Calculated properties

When Sn2CuSb3 (11-1) (space group Cc) is calculated with the study of adsorption in HSE06+D4 (starting from r²SCAN's structures) (remark: at this coverage; on one of two sides that nearly tie), the E_ads(H) − E_ads(N) (HSE06+D4) is -1.53 eV.